DFT results

| compound | space group | case | theory | result |
|---|---|---|---|---|
| Cu3Si | P63/mmc | - | r2SCAN meta-GGA | adhesion work on the Zn(0001) surface (r2SCAN meta-GGA) 1.36 J/m^2; r²SCAN-calculated excess energy per unit area of the interface with Zn(0001) 0.23 J/m^2 |
| W4Mn3Fe5 | P-6m2, #187 | partner: Zn(0001) | r2SCAN meta-GGA | adhesion work on the Zn(0001) surface (r2SCAN meta-GGA) 3.39 J/m^2 |
| Mn2Fe3Si | P63/mmc | partner: Zn(0001) | r2SCAN meta-GGA | adhesion work on the Zn(0001) surface (r2SCAN meta-GGA) 3.60 J/m^2 |